DFT results

PtPdSi2 (Pmn2_1, orthorhombic) by DFT-LDA (remark: doubtful: it includes the strain energy of another functional's geometry) -> relative energy E_rel (reference: P21/m ordering) 2.916 meV per atom
ZrTa2C3 (C2/m, monoclinic) by DFT (PBE) (remark: doubtful: it includes the strain energy of another functional's geometry) -> relative energy E_rel (reference: P21/m ordering) 1.495 meV per atom
ordered Hf0.25Ti0.75Si (Pm, monoclinic), ordered, space group Pm, 30% unlike pairs by TPSS (remark: doubtful: it includes the strain energy of another functional's geometry) -> relative energy E_rel (reference: P21/m ordering) -4.161 meV per atom
ordered SnS1.5Se0.5 (Pm, monoclinic) by HSE06 hybrid DFT (remark: doubtful: it includes the strain energy of another functional's geometry) -> relative energy E_rel (reference: P21/m ordering) 1.462 meV per atom
Ta3VC4 (C2/m), R-3m order by LAK (remark: doubtful: it includes the strain energy of another functional's geometry) -> relative energy E_rel (reference: P21/m ordering) 0.965 meV per atom
BiSbTe3 (R3m, rhombohedral), ordered, space group R3m, 50% unlike pairs by PBE+D3(BJ) -> relative energy E_rel (reference: P21/m ordering) 0.419 meV per atom
CoNi2Al3 (C2/m) by EAM (force field) -> relative energy E_rel (reference: P21/m ordering) 8.630 meV per atom
Zr2TiN3 (P2/m, monoclinic) by DFT-LDA (remark: doubtful: it includes the strain energy of another functional's geometry) -> relative energy E_rel (reference: P21/m ordering) 11.99 meV per atom
ordered PtS0.5Se1.5 (P2/m, monoclinic) by r2SCAN+rVV10 (remark: doubtful: it includes the strain energy of another functional's geometry) -> relative energy E_rel (reference: P21/m ordering) 1.464 meV per atom
Hf2Se3Te (Cm), Cm order by DFT-LDA (remark: doubtful: it includes the strain energy of another functional's geometry) -> relative energy E_rel (reference: P21/m ordering) -1.698 meV per atom
PtSTe (Cm) by WC (remark: doubtful: it includes the strain energy of another functional's geometry) -> relative energy E_rel (reference: P21/m ordering) 12.97 meV per atom